First-principles data

Formula; Case; Theory; Remark; Result
gaseous SiCl(OH); name: chloro(hydroxo)silicon; binary-encounter-Bethe (BEB) theory on Hartree-Fock orbitals with an ωB97M-V threshold; not checked against measurements; "maximum total EI cross section 7.76 Å²; position of the maximum in the electron ionisation cross-section 72 eV"
gaseous Zn(SiCl3)Cl; name: chloro(trichlorosilyl)zinc; binary-encounter-Bethe (BEB) theory on Hartree-Fock orbitals with an ωB97M-V threshold; not checked against measurements; "maximum total EI cross section 16.9 Å²; position of the maximum in the electron ionisation cross-section 72 eV"
gaseous SbCl3(NH3); name: amminetrichloroantimony; binary-encounter-Bethe (BEB) theory on Hartree-Fock orbitals with an ωB97M-V threshold; not checked against measurements; "maximum total EI cross section 16.4 Å²; position of the maximum in the electron ionisation cross-section 68 eV"
gaseous Mo(C2H4)(CO)3; name: tricarbonyl(ethylene)molybdenum; binary-encounter-Bethe (BEB) theory on Hartree-Fock orbitals with an ωB97M-V threshold; "not checked against measurements; Hartree-Fock's electronic state may differ from DFT's"; "maximum total EI cross section 18.6 Å²; position of the maximum in the electron ionisation cross-section 82 eV"
gaseous AlMe2(dmae); name: (2-dimethylaminoethoxo)dimethylaluminium; binary-encounter-Bethe (BEB) theory on Hartree-Fock orbitals with an ωB97M-V threshold; not checked against measurements; "maximum total EI cross section 22.2 Å²; position of the maximum in the electron ionisation cross-section 76 eV"
gaseous ZrS2; name: zirconium disulfide; binary-encounter-Bethe (BEB) theory on Hartree-Fock orbitals with an ωB97M-V threshold; "not checked against measurements; Hartree-Fock's electronic state may differ from DFT's"; "maximum total EI cross section 14.0 Å²; position of the maximum in the electron ionisation cross-section 54 eV"
gaseous SiFCl3; name: trichlorofluorosilane; binary-encounter-Bethe (BEB) theory on Hartree-Fock orbitals with an ωB97M-V threshold; -; maximum total EI cross section 11.5 Å²
gaseous ClNO; name: nitrosyl chloride; binary-encounter-Bethe (BEB) theory on Hartree-Fock orbitals with an ωB97M-V threshold; not checked against measurements; "maximum total EI cross section 5.88 Å²; position of the maximum in the electron ionisation cross-section 82 eV"
gaseous GaH2(NMe2); name: (dimethylamido)dihydridogallium; binary-encounter-Bethe (BEB) theory on Hartree-Fock orbitals with an ωB97M-V threshold; not checked against measurements; "maximum total EI cross section 11.5 Å²; position of the maximum in the electron ionisation cross-section 74 eV"
gaseous Ir(EtCp)(CO)2; name: dicarbonyl(ethylcyclopentadienyl)iridium; binary-encounter-Bethe (BEB) theory on Hartree-Fock orbitals with an ωB97M-V threshold; "not checked against measurements; Hartree-Fock's electronic state may differ from DFT's"; "maximum total EI cross section 25.6 Å²; position of the maximum in the electron ionisation cross-section 80 eV"
gaseous MoHF4; name: tetrafluorohydridomolybdenum; binary-encounter-Bethe (BEB) theory on Hartree-Fock orbitals with an ωB97M-V threshold; "not checked against measurements; Hartree-Fock's electronic state may differ from DFT's"; "maximum total EI cross section 7.58 Å²; position of the maximum in the electron ionisation cross-section 119 eV"
gaseous BH2(NH2); name: aminoborane; binary-encounter-Bethe (BEB) theory on Hartree-Fock orbitals with an ωB97M-V threshold; not checked against measurements; "maximum total EI cross section 5.07 Å²; position of the maximum in the electron ionisation cross-section 74 eV"
gaseous Zr(OMe)3; name: trimethoxozirconium; binary-encounter-Bethe (BEB) theory on Hartree-Fock orbitals with an ωB97M-V threshold; "not checked against measurements; Hartree-Fock's electronic state may differ from DFT's"; "maximum total EI cross section 17.5 Å²; position of the maximum in the electron ionisation cross-section 82 eV"
gaseous SiCpCl3; name: trichloro(cyclopentadienyl)silane; binary-encounter-Bethe (BEB) theory on Hartree-Fock orbitals with an ωB97M-V threshold; not checked against measurements; "maximum total EI cross section 21.7 Å²; position of the maximum in the electron ionisation cross-section 73 eV"
gaseous Co(CO)(NO)(PH3); name: carbonyl(nitrosyl)(phosphine)cobalt; binary-encounter-Bethe (BEB) theory on Hartree-Fock orbitals with an ωB97M-V threshold; "not checked against measurements; its ionization threshold is unsure; Hartree-Fock's electronic state may differ from DFT's; spin-contaminated"; "maximum total EI cross section 11.9 Å²; position of the maximum in the electron ionisation cross-section 93 eV"
gaseous CuCp(PF3); name: (cyclopentadienyl)(trifluorophosphine)copper; binary-encounter-Bethe (BEB) theory on Hartree-Fock orbitals with an ωB97M-V threshold; "not checked against measurements; Hartree-Fock's electronic state may differ from DFT's"; "maximum total EI cross section 17.3 Å²; position of the maximum in the electron ionisation cross-section 97 eV"
gaseous Hf(OiPr); name: isopropoxohafnium; binary-encounter-Bethe (BEB) theory on Hartree-Fock orbitals with an ωB97M-V threshold; "not checked against measurements; its ionization threshold is unsure; Hartree-Fock's electronic state may differ from DFT's"; "maximum total EI cross section 15.2 Å²; position of the maximum in the electron ionisation cross-section 66 eV"
gaseous TeHMe; name: hydrido(methyl)tellurium; binary-encounter-Bethe (BEB) theory on Hartree-Fock orbitals with an ωB97M-V threshold; not checked against measurements; "maximum total EI cross section 8.84 Å²; position of the maximum in the electron ionisation cross-section 58 eV"
gaseous TaCl5(SMe2); name: pentachloro(dimethyl sulfide)tantalum; binary-encounter-Bethe (BEB) theory on Hartree-Fock orbitals with an ωB97M-V threshold; "not checked against measurements; Hartree-Fock's electronic state may differ from DFT's"; "maximum total EI cross section 27.4 Å²; position of the maximum in the electron ionisation cross-section 72 eV"
gaseous ZrCl(OH)2; name: chlorodihydroxozirconium; binary-encounter-Bethe (BEB) theory on Hartree-Fock orbitals with an ωB97M-V threshold; "not checked against measurements; Hartree-Fock's electronic state may differ from DFT's"; "maximum total EI cross section 11.0 Å²; position of the maximum in the electron ionisation cross-section 78 eV"
gaseous AlMe2(dmp); name: (3-dimethylaminopropyl)dimethylaluminium; binary-encounter-Bethe (BEB) theory on Hartree-Fock orbitals with an ωB97M-V threshold; not checked against measurements; "maximum total EI cross section 24.2 Å²; position of the maximum in the electron ionisation cross-section 72 eV"
gaseous PH2Ph; name: phenylphosphine; binary-encounter-Bethe (BEB) theory on Hartree-Fock orbitals with an ωB97M-V threshold; not checked against measurements; "maximum total EI cross section 16.6 Å²; position of the maximum in the electron ionisation cross-section 70 eV"
gaseous Sn(OAc); name: (acetato)tin; binary-encounter-Bethe (BEB) theory on Hartree-Fock orbitals with an ωB97M-V threshold; not checked against measurements; "maximum total EI cross section 10.8 Å²; position of the maximum in the electron ionisation cross-section 73 eV"
gaseous PdBr; name: palladium monobromide; binary-encounter-Bethe (BEB) theory on Hartree-Fock orbitals with an ωB97M-V threshold; "not checked against measurements; its ionization threshold is unsure; Hartree-Fock's electronic state may differ from DFT's"; "maximum total EI cross section 10.1 Å²; position of the maximum in the electron ionisation cross-section 64 eV"
gaseous SnHBr2; name: dibromohydridotin; binary-encounter-Bethe (BEB) theory on Hartree-Fock orbitals with an ωB97M-V threshold; not checked against measurements; "maximum total EI cross section 12.2 Å²; position of the maximum in the electron ionisation cross-section 58 eV"
gaseous ZrMeF3; name: trifluoro(methyl)zirconium; binary-encounter-Bethe (BEB) theory on Hartree-Fock orbitals with an ωB97M-V threshold; "not checked against measurements; Hartree-Fock's electronic state may differ from DFT's"; "maximum total EI cross section 8.96 Å²; position of the maximum in the electron ionisation cross-section 101 eV"
gaseous i-C4H10; name: isobutane; binary-encounter-Bethe (BEB) theory on Hartree-Fock orbitals with an ωB97M-V threshold; -; maximum total EI cross section 11.1 Å²
gaseous MoCpCl; name: chloro(cyclopentadienyl)molybdenum; binary-encounter-Bethe (BEB) theory on Hartree-Fock orbitals with an ωB97M-V threshold; "not checked against measurements; Hartree-Fock's electronic state may differ from DFT's"; "maximum total EI cross section 18.9 Å²; position of the maximum in the electron ionisation cross-section 72 eV"
gaseous BCl2(AsH3); name: (arsine)dichloroboron; binary-encounter-Bethe (BEB) theory on Hartree-Fock orbitals with an ωB97M-V threshold; not checked against measurements; "maximum total EI cross section 13.5 Å²; position of the maximum in the electron ionisation cross-section 64 eV"
gaseous Fe(chd)(CO)2; name: dicarbonyl(1,3-cyclohexadiene)iron; binary-encounter-Bethe (BEB) theory on Hartree-Fock orbitals with an ωB97M-V threshold; "not checked against measurements; its ionization threshold is unsure; Hartree-Fock's electronic state may differ from DFT's; a ground state's spin is unsure"; "maximum total EI cross section 21.5 Å²; position of the maximum in the electron ionisation cross-section 87 eV"
gaseous Ga(C5Me5); name: (pentamethylcyclopentadienyl)gallium; binary-encounter-Bethe (BEB) theory on Hartree-Fock orbitals with an ωB97M-V threshold; not checked against measurements; "maximum total EI cross section 27.4 Å²; position of the maximum in the electron ionisation cross-section 72 eV"
gaseous Si(NMe2)2; name: bis(dimethylamido)silicon; binary-encounter-Bethe (BEB) theory on Hartree-Fock orbitals with an ωB97M-V threshold; not checked against measurements; "maximum total EI cross section 18.7 Å²; position of the maximum in the electron ionisation cross-section 72 eV"